Calculated properties

r2SCAN meta-GGA gives intermetallic MoFe4Au in F-43m (-1% isotropic strain within the (001) plane) (remark: doubtful) a mean atomic volume of 13.0 Å³/atom.

r2SCAN meta-GGA gives Cs2RuF6 in P-3m1 a net magnetization of 0.22 Bohr magnetons per atom.